optB88-vdW//rev-vdW-DF2 run on SiH₃CH₃ adsorbed on the Si-terminated NbSi₂(101̄2) surface pre-covered by 9.1 Cl nm⁻², 1.53 nm² cell (remark: the layer has a lower arrangement that the search missed; the search may have missed a lower arrangement of the layer; may include a further rebuilding of the surface; a rough estimate, and no saddle) finished: molecular penetration barrier of the covering layer, gas-phase reference = 0.74 eV
rev-vdW-DF2 run on AlH3(N(CH3)3) adsorbed on Ir(111) precovered with 1.9 hfac per nm², 1.61 nm² cell, hfac: hexafluoroacetylacetonate (remark: a rough estimate, and no saddle) finished: molecular penetration barrier of the covering layer, gas-phase reference = 0.12 eV
rev-vdW-DF2 run on SiH2Cl2 adsorbed on Co/Si-terminated CoSi(100) precovered with 8.5 Cl per nm², 1.17 nm² cell (remark: a rough estimate, and no saddle) finished: molecular penetration barrier of the covering layer, gas-phase reference = 0.86 eV